DFT results

| compound | symmetry | case | functional | E$_{strain}$ [meV/atom] | uniaxial normal stress (compression negative) [GPa] |
|---|---|---|---|---|---|
| Ba$_{2}$TiPbO$_{6}$ | No. 38 | [100] axis strained uniaxially by -1.5% | DFT-PBEsol | 1.831 | -2.699 |